CsCl-type PrHg
functional: r2SCAN
per-atom electron population of the occupied Pr(5d) states: 2.5
mean energy of the filled praseodymium 5d states measured from the Fermi level: -1.61 eV
per-atom electron population of the occupied Hg(5d) states: 9.9
mean energy of the filled mercury 5d states measured from the Fermi level: -7.61 eV

monoclinic Ca3 Pt2 Sr2 (space group C2/m)
functional: r2SCAN
per-atom electron population of the occupied Pt(5d) states: 9.6
mean energy of the filled platinum 5d states measured from the Fermi level: -2.98 eV